Calculated properties

With PBEsol, we obtain for ordered PtSn0.5Si0.5 in P21/m, No. 11 a total magnetic moment per atom of 0.00 Bohr magnetons per atom. With r2SCAN+rVV10, we obtain for K3LuF6 in Ia-3, No. 206 a compression modulus of 36 GPa. Calculations on Y4C3 in I-43d with r2SCANh yield a calculated smallest direct band-gap energy E_g,dir of 1.24 eV, a calculated band gap including spin-orbit coupling of 1.23 eV, a density ρ of 5.33 g/cm^3 and an energy relative to competing phases of 48 meV atom⁻¹. As measured, TeO2 (Pbca) has a formation enthalpy of -77.1 kcal/mol (tellurite). Calculations on beta-TeO2 with HSE06+D3 yield a ΔH_f of -0.99 eV/atom. With r2SCAN, we obtain for Mo3Co2Cu3 in P2/m, No. 10 a total magnetic moment per atom of 0.00 Bohr magnetons per atom. With HSE06, we obtain for K2PtO2 in I4/mmm, No. 139 a calculated smallest direct band-gap energy E_g,dir of 2.41 eV. Calculations on Na2MgGeO4 in C2221, No. 20 with HSE06 yield a ΔH_f of -2.08 eV/atom. Calculations on a Zr2CO(100) slab in Fd-3m, No. 227 with r2SCAN (remark: on (100), N next to Zr, H to C) yield a DFT-r2SCAN energy of side-by-side NH3 dissociation products of -0.92 eV.